Simulation summary

Compound; Space group; Theory; Remark; Result
Zr₂TlN MAX phase; -; HSE06; "without scattering by electrons; metallic, and in good metals electrons carry most of the heat; the lattice part leaves out scattering by electrons, so may be too high"; "κL along a at room temperature (HSE06, BTE) 14.89 W/(m K); κL along b at room temperature (BTE, HSE06) 14.89 W/(m K); lattice thermal cond. κ_latt ∥ c (T = 300 K, HSE06, Boltzmann eq.) 5.43 W/(m K); average isotopically pure lattice thermal conductivity at room temperature (BTE, HSE06) 12.70 W/(m K); HSE06 BTE lattice thermal conductivity κL in the best-conducting direction at room temperature 14.89 W/(m K)"
CuAl3Sb2Te2; P-4m2; HSE06; -; "κL along a at room temperature (HSE06, BTE) 16.20 W/(m K); κL along b at room temperature (BTE, HSE06) 16.20 W/(m K); lattice thermal cond. κ_latt ∥ c (T = 300 K, HSE06, Boltzmann eq.) 9.66 W/(m K); mean free path above which phonons carry half of the heat at room temperature (Boltzmann transport, HSE06) 140.3 nm; average isotopically pure lattice thermal conductivity at room temperature (BTE, HSE06) 14.38 W/(m K); four-phonon scattering rate normalized to the total rate for heat-carrying phonons at room temperature (BTE at the HSE06 level) 16.9 %"